Ge2Si2C (space group Cm), Sb substituting for Ge (next to 4 Ge), 1 in 12 by GGA-PBE -> a-axis lattice constant 6.364 Å, cell parameter along the b axis 3.668 Å, unit-cell parameter c 15.50 Å, average nearest-neighbor distance at the 4-coordinate dopant site 2.579 Å, relative variation of the volume per atom 1.821 %
Li3AlGa2S6 (space group C2), sheet, 2 layers by r2SCAN+D3(BJ)-ATM -> valence band maximum below the vacuum level 7.14 eV
alpha-CdSO4 (space group Pmn21) by GGA-PBE -> theoretical smallest direct gap 3.224 eV
β-Sn (space group I41/amd), (100) surface, 8.9 Å film by DFT-LDA -> density of states N(E) averaged over approximately EF ± 0.2 eV 0.535 states/eV per atom
famatinite Cu3SbS4, point defect Sn_Sb, substituted fraction x = 1/4 by r²SCAN -> density of states N(E) averaged over approximately EF ± 0.4 eV 0.308 states/eV per atom
Ru-Ni-Cu compound RuNiCu (space group I4mm, no. 107), (1 1 0) slab, 7.3 Å thick film by r²SCAN (remark: doubtful) -> electron work function 4.76 eV
PtPdGe2 (platinum palladium germanide) (space group Pmn21, no. 31), (0 1 0) slab, 5.7 Å thick film by GGA-PBEsol -> electron work function 4.83 eV
SnSiO4 (space group Cmmm, no. 65), (0 1 0) slab, 12.9 Å thick film by GGA-PBE (remark: doubtful: it includes the strain energy of another functional's geometry) -> surface energy 1.02 J m-2
β-Ge3N4 (space group P63/m), neutral Ge interstitial, 28-atom cell by DFT-LDA -> total spin moment ms of the cell 0.000 μB, highest spin moment of any atom 0.000 μB
Zr3CN (space group R3c), neutral C vacancy, 30-atom cell, from the pure elements by PET-OMat-S (machine-learned potential) -> ΔEf 1.54 eV
2H-WS2 (space group P63/mmc), sheet, 3 layers by DFT-LDA -> energy of cleavage 0.30 J m-2
ReAg2Cl6 (rhenium silver chloride) (space group R-3, no. 148), isolated sheet, 2L by rev-vdW-DF2 -> mean NN distance 2.414 Å, thickness t measured between outermost atomic centres 8.361 Å, average layer spacing d_avg 5.470 Å
SnSi4C5 (space group P3m1, no. 156), point defect Sc_Sn, substituted fraction x = 1/4 by GFN1-xTB (tight binding) -> theoretical largest Eg near the Fermi energy 1.101 eV, theoretical gap between the highest occupied and lowest unoccupied levels 0.000 eV
IrO2 (space group P42/mnm) by r²SCAN -> density of states N(E) averaged over approximately EF ± 0.4 eV 0.463 states/eV per atom
NaCl-type KH, (0 0 1) slab, 11.2 Å thick film by HSE (remark: doubtful: the cell, or its vacuum, may be too small for this result) -> electron affinity (EA) 0.78 eV
Pd (space group Fm-3m, no. 225), (1 1 1) slab, 11.2 Å thick film by GGA-PBEsol -> mean NN distance 2.734 Å, slab thickness d between the centres of the outermost atoms 8.926 Å, shortest interatomic distance d_min 2.730 Å
Zn2SeTe (space group P3m1, no. 156) by Stillinger-Weber (force field) (remark: without LO-TO splitting) -> highest-frequency Γ mode without LO–TO splitting 314 1/cm
Ta2TiC3 (tantalum titanium carbide) (space group C2/m, no. 12), point defect Ge_C (next to 6 Ta), -0.75% equibiaxial strain in (11-20) ∥ cubic {110}, replacing 1 in every 12 by r2SCAN+rVV10 (remark: doubtful: it includes the strain energy of another functional's geometry) -> substitutional energy 4.93 eV
Bi4Sb4Se7STe4, sheet by WC (remark: doubtful) -> electron affinity (EA) 4.77 eV
Ca4Mg3PbGe4 (calcium magnesium lead germanide) (space group P-43m, no. 215) by GGA-PBE -> K0 36 GPa
InAl5Sb6 (indium aluminum antimonide) (space group C222, no. 21), point defect H_i[0], pure-element reservoirs, 24-atom supercell by MACE-MPA-0+D3(BJ) (machine-learned potential) -> ΔEf 0.83 eV
Bi3SbTe6 (space group Cm, no. 8), isolated sheet, 3L by PBEsol+D3 -> hole effective mass mh* harmonically averaged over directions 0.887 m_e
Ga3P2As (space group P-4m2), neutral As vacancy, 24-atom cell by HSE06+D3(BJ) -> theoretical largest Eg near the Fermi energy 0.729 eV, theoretical gap between the highest occupied and lowest unoccupied levels 0.000 eV
Au-Al compound AuAl (space group Pnma, no. 62), (0 0 1) slab, 6.3 Å thick film by GGA-PBEsol -> surface energy 1.30 J m-2